We ran r2SCAN+rVV10 on rescaled rev-vdW-DF2 geometries on the Al-terminated Al3Ti(110) surface with one Al atom at 4.0 Å depth replaced by Sn (remark: the same calculation in rev-vdW-DF2 missed its lab check on pure metals) and found that its substitution energy (Sn taken from solid α-Sn, Al returned to solid Al) is 0.59 eV.
When W(110) with one top-layer W atom replaced by Ni is calculated with r2SCAN+rVV10 on rescaled rev-vdW-DF2 geometries (remark: the same calculation in rev-vdW-DF2 missed its lab check on pure metals), the substitution energy (Ni taken from ferromagnetic solid Ni, W returned to solid W) is 0.24 eV and the segregation energy (from the like site 4.4 Å deep, negative if this site is favored) is -1.05 eV.
We ran BEEF-vdW on rescaled rev-vdW-DF2 geometries on Pt in place of one Ir atom in the top plane of the Ir(111) surface (remark: the same calculation in rev-vdW-DF2 missed its lab check on pure metals) and found that its substitution energy (Pt taken from solid Pt, Ir returned to solid Ir) is -0.33 eV and its segregation energy (from the like site 4.4 Å deep, negative if this site is favored) is -0.57 eV.
We ran PBEsol on r2SCAN geometries on substitutional Mg on the W site in amorphous W2C (avg. over sites) (remark: not checked against measurements; a learned potential made the glass) and found that its substitution energy (against bulk Mg and bulk W) is 0.40 eV.
We ran BEEF-vdW on rescaled rev-vdW-DF2 geometries on the (112) slab of tetragonal WSi2 with one Ag atom substituted at the W site 3.1 Å below its Si-terminated surface (remark: the same calculation in rev-vdW-DF2 missed its lab check on pure metals) and found that its substitution energy (Ag taken from solid Ag, W returned to solid W) is 2.90 eV and its segregation energy (from the like site 5.1 Å deep, negative if this site is favored) is -0.53 eV.
We ran BEEF-vdW on rescaled rev-vdW-DF2 geometries on substitutional C at the Al site 2.7 Å below the Al-terminated γ-TiAl(110) surface (Miller indices in the 4-atom cell setting, C relaxes out of the substitutional position) (remark: the same calculation in rev-vdW-DF2 missed its lab check on pure metals; metastable, as a structure with a displaced host atom lies over 1 eV lower) and found that its substitution energy (C taken from gaseous CH4 minus 2 H2, Al returned to solid Al) is 3.16 eV and its segregation energy (from the like site 5.5 Å deep, negative if this site is favored) is -0.18 eV.
When substitutional P at a site 2.5 Å below the Cu(110) surface is calculated with RPBE on rescaled rev-vdW-DF2 geometries (remark: the same calculation in rev-vdW-DF2 missed its lab check on pure metals), the substitution energy (P taken from gaseous PH3 minus 3/2 H2, Cu returned to solid Cu) is 0.40 eV and the segregation energy (from the like site 3.7 Å deep, negative if this site is favored) is 0.03 eV.
When In in place of one Al atom 5.3 Å below the Al-terminated Al3Ta(110) surface is calculated with r2SCAN+rVV10 on rescaled rev-vdW-DF2 geometries (remark: the same calculation in rev-vdW-DF2 missed its lab check on pure metals), the substitution energy (In taken from gaseous InH3 minus 3/2 H2, Al returned to solid Al) is -0.98 eV.
When Ru on Ta's site in amorphous Ta40W35Si25 (mean over sites) is calculated with r2SCAN (remark: not checked against measurements; a learned potential made the glass; only 2 sites gave a value), the substitution energy (against bulk Ru and bulk Ta) is 0.04 eV.
We ran r2SCAN+rVV10 on rescaled rev-vdW-DF2 geometries on substitutional Mg at a site 3.0 Å below the Mo(100) surface (remark: the same calculation in rev-vdW-DF2 missed its lab check on pure metals) and found that its substitution energy (Mg taken from solid Mg, Mo returned to solid Mo) is 0.77 eV.
When F in place of one N atom 4.3 Å below the TiN(100) surface is calculated with RPBE on rescaled rev-vdW-DF2 geometries (remark: the same calculation in rev-vdW-DF2 missed its lab check on pure metals), the substitution energy (F taken from gaseous HF minus ½ H2, N returned to gaseous NH3 minus 3/2 H2) is 1.44 eV.
We ran r2SCAN+rVV10 on rescaled rev-vdW-DF2 geometries on substitutional F at a site 4.2 Å below the Ru(0001) surface (remark: the same calculation in rev-vdW-DF2 missed its lab check on pure metals) and found that its substitution energy (F taken from gaseous HF minus ½ H2, Ru returned to solid Ru) is 4.31 eV.
When Nb in place of one Ru atom 4.3 Å below the Al-terminated RuAl(100) surface is calculated with BEEF-vdW on rescaled rev-vdW-DF2 geometries (remark: the same calculation in rev-vdW-DF2 missed its lab check on pure metals), the substitution energy (Nb taken from solid Nb, Ru returned to solid Ru) is 0.53 eV.
When Ga in place of one Pd atom 2.3 Å below the Pd(111) surface is calculated with rev-vdW-DF2 (remark: this method missed its lab check on pure metals), the substitution energy (Ga taken from gaseous GaH3 minus 3/2 H2, Pd returned to solid Pd) is -3.67 eV and the segregation energy (from the like site 4.5 Å deep, negative if this site is favored) is -0.10 eV.
We ran r2SCAN+rVV10 on rescaled rev-vdW-DF2 geometries on Al/Ni-terminated NiAl(110) with one Ni atom 0.2 Å below the surface replaced by Hf (remark: the same calculation in rev-vdW-DF2 missed its lab check on pure metals; run without spin, though it may be magnetic) and found that its substitution energy (Hf taken from solid Hf, Ni returned to ferromagnetic solid Ni) is 1.31 eV and its segregation energy (from the like site 4.2 Å deep, negative if this site is favored) is -1.40 eV.
When the NiSi(010) slab with one Ru atom substituted at the Ni site 5.0 Å below its Ni/Si-terminated surface (unit cell with b < a < c) is calculated with rev-vdW-DF2 (remark: this method missed its lab check on pure metals), the substitution energy (Ru taken from solid Ru, Ni returned to ferromagnetic solid Ni) is 0.13 eV.